Within optB88-vdW, the (110) surface of tetragonal CoNiCu (P4mm) (slab thickness = 6.9 Å) is found to have a net spin moment of 0.78 Bohr magnetons per atom.
tetragonal Ca₄GeP (P4/mmm) was studied in TASK, where its electronic DOS in a window of about ±0.4 eV centered on the Fermi energy equals 0.310 states/eV per atom.
Mg2Cd2HgTe5 (Imm2) was studied in HSE06 hybrid DFT, where its average volume per atom equals 34.7 Å^3/atom.
Within DFT (PBEsol), ScFe2Pt9 (P4/mmm) (remark: not the ground state) is found to have an electronic DOS in a window of about ±0.4 eV centered on the Fermi energy of 0.941 states/eV per atom, a spin polarization near E_F of -23.07 %, a Voigt–Reuss–Hill shear modulus of 100.4 GPa, a VRH-averaged elastic modulus E of 265.3 GPa, a second-order elastic constant C11 of 341.9 GPa and a second-order elastic constant C12 of 200.0 GPa.